{"formula": "MgCr4O8", "sg": "F-43m, cubic", "xc": "revPBE", "net magnetization [μB/atom]": 0.77}
{"formula": "MgZnSSe", "sg": "Pmm2, orthorhombic", "case": "+2% [001] uniaxial strain", "xc": "r2SCANh", "calculated direct gap E_g,dir [eV]": 3.098}
{"formula": "BaPbZrSnO6", "sg": "P4mm, tetragonal", "case": "5 GPa", "xc": "DFT-PBEsol", "remark": "doubtful", "orientationally averaged effective hole mass (harmonic average) [m0]": 1.719}
{"formula": "MoCo2", "sg": "Fd-3m, cubic", "case": "+2.4% equibiaxial strain in (001)", "xc": "DFT (LDA)", "N(E) within ~0.2 eV of E_F [states/eV per atom]": 1.925, "largest atomic spin magnetic moment [Bohr magnetons]": 0.000}